| formula | case | method | remark | result |
|---|---|---|---|---|
| 4H-SiC(0001) surface with 1 ML OH (one per outermost Si atom) | ordered monolayer of the silanetriol C11H26O3Si (O-H* + R-Si(OH)3 → O-Si(OH)2R* + H2O, R = undecyl) | r2SCAN+rVV10 on rev-vdW-DF2 geometries | this kind of calculation missed its lab check; on the hexagonally stacked one of this polytype's two terraces; the silanes aren't cross-linked | packing density with the lowest energy per molecule among 3.49, 4.07 and 4.88 4.07 molecules/nm² |
| Mo(110) (clean surface) | ordered monolayer of C6H6O (R-OH → RO* + ½ H2, R = phenyl) | BEEF-vdW on rev-vdW-DF2 geometries | this kind of calculation missed its lab check; at one density or more, a ring has leant over, and binds through its carbons | packing density with the lowest energy per molecule among 3.58, 4.09 and 4.77 4.77 molecules/nm² |
| Rh(111) (clean surface) | ordered monolayer of the carboxylic acid C13H10O2 (R-COOH → RCOO* + ½ H2, R = biphenyl-4-yl) | optB88-vdW on rev-vdW-DF2 geometries | this kind of calculation missed its lab check | packing density with the lowest energy per molecule among 3.22, 4.02 and 4.6 4.60 molecules/nm² |
| uncovered (110) surface of SnO2 with the rutile structure | ordered monolayer of the thiol C12H10S (R-SH → RS* + H*, R = biphenyl-4-yl, H* on a surface anion) | optB88-vdW on rev-vdW-DF2 geometries | this kind of calculation missed its lab check; sensitive to the slab's thickness | packing density with the lowest energy per molecule among 2.33, 3.11 and 4.66 2.33 molecules/nm² |
| bare TiN(100) | ordered monolayer of the phosphonic acid C12H24F3O3P (R-PO(OH)2 → RPO3H* + ½ H2, R = 12,12,12-trifluorododecyl) | rev-vdW-DF2 | this kind of calculation missed its lab check | packing density with the lowest energy per molecule among 3.2, 3.74 and 4.48 4.48 molecules/nm² |
| bare Ag(111) | ordered monolayer of the amine C12H27N (R-NH2 → RNH2*, R = dodecyl) | rev-vdW-DF2 | this kind of calculation missed its lab check; at one density or more, not every molecule is bonded to the surface | packing density with the lowest energy per molecule among 3.97, 4.63 and 5.56 5.56 molecules/nm² |
| anatase-type TiO2 with a clean exposed (101) plane | ordered monolayer of the phosphonic acid C6H6F9O3P (R-PO(OH)2 → RPO3H* + H*, R = 1H,1H,2H,2H-perfluorohexyl, H* on a surface anion) | rev-vdW-DF2 | this kind of calculation missed its lab check | packing density with the lowest energy per molecule among 2.07, 2.58 and 3.45 2.58 molecules/nm² |
| bare tetragonal SrTiO3(001), SrO-ended | ordered monolayer of the amine C6H7N (R-NH2 → RNH2*, R = phenyl) | r2SCAN+rVV10 on rev-vdW-DF2 geometries | this kind of calculation missed its lab check; at one density or more, protons moved, so the layer isn't quite the equation's product | packing density with the lowest energy per molecule among 2.2, 3.3 and 4.95 2.20 molecules/nm² |
| pristine AlN(10-10) | ordered monolayer of the phosphonic acid C12H11O3P (R-PO(OH)2 → RPO3H* + H*, R = biphenyl-4-yl, H* on a surface anion) | optB88-vdW on rev-vdW-DF2 geometries | this kind of calculation missed its lab check; at one density or more, protons moved, so the layer isn't quite the equation's product; at one density or more, the molecules pull a cation off the surface, and may etch it | packing density with the lowest energy per molecule among 2.59, 3.24 and 4.32 3.24 molecules/nm² |
| bare Pt(111) | ordered monolayer of the carboxylic acid C12H24O3 (R-COOH → RCOO* + ½ H2, R = 11-hydroxyundecyl) | rev-vdW-DF2 | this kind of calculation missed its lab check | packing density with the lowest energy per molecule among 3.75, 4.28 and 5 4.28 molecules/nm² |
| pristine NiAl(110) | ordered monolayer of the carboxylic acid C5H10O2 (R-COOH → RCOO* + ½ H2, R = butyl) | r2SCAN+rVV10 on rev-vdW-DF2 geometries | this kind of calculation missed its lab check | packing density with the lower energy per molecule (3.46 vs. 4.33) 4.33 molecules/nm² |